{"compound": "Mg₂Ge₃As₂Te", "space_group": "P-4m2, No. 115", "method": "r2SCAN+rVV10", "bulk modulus [GPa]": 55}
{"compound": "K₂La₃Co₈Ge₈", "space_group": "I4/mmm, No. 139", "method": "r2SCAN+rVV10", "bulk modulus [GPa]": 51}
{"compound": "Mn₅Fe₃As₄", "space_group": "P-42m, No. 111", "method": "r2SCAN", "bulk modulus [GPa]": 96}
{"compound": "Lu2YC", "space_group": "P-3m1", "method": "r2SCAN+D4", "bulk modulus [GPa]": 65}
{"compound": "lithium gallium telluride", "space_group": "P-4m2, No. 115", "method": "r2SCAN+rVV10", "bulk modulus [GPa]": 34}
{"compound": "LaNiGa", "space_group": "P4/nmm, No. 129", "method": "PBEsol", "bulk modulus [GPa]": 63}
{"compound": "Zr₂Co₂In", "space_group": "P4/mbm, No. 127", "method": "r2SCAN", "bulk modulus [GPa]": 122}
{"compound": "Ga₃O₃(PO₄)", "space_group": "R3m, No. 160", "method": "r2SCAN", "bulk modulus [GPa]": 174}